Calculated properties

## ordered Ge0.5625Si0.4375 [#8], neutral missing Si atom (site 1 of 7), supercell of 48 atoms, under silicon-rich conditions
r2SCAN results
defect formation energy: 3.2 eV

## YCoSn [#62]
MACE-MPA-0 (machine-learned potential) results
volume per atom: 20 Å^3/atom

## Ta4AuSiC2 [#187]
HSE06 results
calculated electronic band gap: 0.0 eV

## MgCd2S3, (10-10) thin film, t_film ≈ 10 Å, surface ∥ parent {211}_cubic, outermost Cd → Hg
HSE06 results
valence band maximum below the vacuum level: 5.9 eV

## AgSnBi [#166]
SG4 results
near-Fermi-level density of states (DOS, window half-width ≈ 0.2 eV): 0.297 states/eV per atom

## RaCa2Sb2 [#164], substitutional Te impurity at the Sb site, 1-in-12 replacement
HSE06 results
calculated maximum gap around the Fermi energy: 1.812 eV
calculated energy of the lowest unoccupied state relative to the highest occupied state: 0.000 eV

## ordered Ge0.75Si0.25 [#11], (010)-oriented surface, film thickness: 11.8 Å, termination: H
LDA results
calculated direct band gap: 0.987 eV

## CuHg2GaTe4 [#82], substitutional Mg impurity at the Cu site, 1-in-5 replacement
LDA results
remark: doubtful
substitution energy: -0.9 eV

## Ti2PtNiGe2 [P-4m2], As substituting for Ge, 1 in 8
HSE06 results
calculated maximum gap around the Fermi energy: 0.436 eV
calculated energy of the lowest unoccupied state relative to the highest occupied state: 0.000 eV

## ordered Ge1.5Si1.5N4 [#9], neutral missing Ge atom (site 1 of 3), supercell size: 28 atoms
GW (G0W0@r2SCAN) results
calculated maximum gap around the Fermi energy: 2.877 eV
calculated energy of the lowest unoccupied state relative to the highest occupied state: 1.300 eV

## Co2PtNi6 [C2/m]
HSE06 results
magnetic moment: 1.0 μB/atom

## CaYAgS3 [#11], (010)-oriented surface, 7.8 Å thick
LDA results
valence band maximum below the vacuum level: 5.5 eV

## ZnWO4 [P2/c], P substituting for Zn, 1 in 8
PBEsol results
remark: doubtful: two programs disagree under PBEsol
highest spin moment of any atom: 0.288 μ_B

## SnClBr [#62], neutral H interstitial defect, supercell size: 24 atoms
HSE06 results
calculated maximum gap around the Fermi energy: 3.095 eV
calculated energy of the lowest unoccupied state relative to the highest occupied state: 0.000 eV

## Sc3PtNi2 [#123]
BEEF-vdW results
remark: doubtful: it includes the strain energy of another functional's geometry
formation energy per atom: -0.7 eV/atom

## Heusler FeCo2Ge [Fm-3m], Zr substituting for Fe, 1 in 8
PBEsol results
substitution energy: -0.5 eV

## FeAl (iron monoaluminide) [#74], (001)-oriented surface, 12.2 Å thick
r2SCAN+rVV10 results
magnetic moment: 1.2 μB/atom

## ScSbSeTe2 [#12], neutral missing Se atom (next to 6 Sc), supercell size: 30 atoms
r2SCAN+D3(BJ) results
mean outward relaxation of the nearest neighbours around the defect: 0.061 Å
max. displacement of host atoms: 0.097 Å

## YbZn11 [#141], substitutional Au impurity at the Zn site (site 1 of 3), 1-in-22 replacement
MACE-MPA-0 (machine-learned potential) results
substitution energy: -0.5 eV

## Mn5B2Ge [#140]
PET-OMat-S (machine-learned potential) results
formation energy per atom: -0.3 eV/atom

## Ag2BiO4 [#88]
r2SCAN results
calculated electronic band gap: 0.0 eV

## PdAuBi6 [#148], neutral missing Au atom, supercell size: 32 atoms
WC results
near-Fermi-level density of states (DOS, window half-width ≈ 0.4 eV): 0.512 states/eV per atom

## TiRuRhAl [#216], substitutional Ga impurity at the Al site, 1-in-8 replacement
HSE06 results
substitution energy: 0.6 eV

## YCuPb [#186], (10-10)-oriented surface, 15.8 Å thick
HSE06 results
remark: doubtful: it includes the strain energy of another functional's geometry
γ_surf: 1.4 J/m2